Simulation summary

[G₀W₀@r2SCAN (with r2SCAN's spin-orbit coupling added)] Bi2 Ca1 O4 (space group #12): calculated lowest direct energy gap at the G0W0 level including spin–orbit interaction = 3.49 eV, calculated G₀W₀+SOC gap difference E_g(direct) − E_g(fundamental) = 0.32 eV
[G₀W₀@r2SCAN (with r2SCAN's spin-orbit coupling added)] zinc-blende AlAs (space group F-43m): calculated lowest direct energy gap at the G0W0 level including spin–orbit interaction = 3.11 eV, calculated G₀W₀+SOC gap difference E_g(direct) − E_g(fundamental) = 0.75 eV
[G₀W₀@r2SCAN (with r2SCAN's spin-orbit coupling added)] Al1 As2 Ga1 Se4 Zn4 (space group #6): calculated lowest direct energy gap at the G0W0 level including spin–orbit interaction = 2.25 eV, calculated G₀W₀+SOC gap difference E_g(direct) − E_g(fundamental) = 0.00 eV
[G₀W₀@r2SCAN (with r2SCAN's spin-orbit coupling added)] La2Y3TaWO12 (space group C2): calculated lowest direct energy gap at the G0W0 level including spin–orbit interaction = 2.97 eV, calculated G₀W₀+SOC gap difference E_g(direct) − E_g(fundamental) = 0.00 eV
[G₀W₀@r2SCAN] sodium cyanamide (space group #12): calculated lowest direct energy gap at the G0W0 level including spin–orbit interaction = 6.28 eV, calculated G₀W₀+SOC gap difference E_g(direct) − E_g(fundamental) = 0.21 eV
[G₀W₀@r2SCAN (with r2SCAN's spin-orbit coupling added)] Bi2 O4 Sr1 (space group #12): calculated lowest direct energy gap at the G0W0 level including spin–orbit interaction = 4.14 eV, calculated G₀W₀+SOC gap difference E_g(direct) − E_g(fundamental) = 0.10 eV
[G₀W₀@r2SCAN (with r2SCAN's spin-orbit coupling added)] Ca2 Ge1 O6 Ti1 (space group #14): calculated lowest direct energy gap at the G0W0 level including spin–orbit interaction = 5.37 eV, calculated G₀W₀+SOC gap difference E_g(direct) − E_g(fundamental) = 0.02 eV
[G₀W₀@r2SCAN (with r2SCAN's spin-orbit coupling added)] half-Heusler LiMgAs: calculated lowest direct energy gap at the G0W0 level including spin–orbit interaction = 3.00 eV, calculated G₀W₀+SOC gap difference E_g(direct) − E_g(fundamental) = 0.55 eV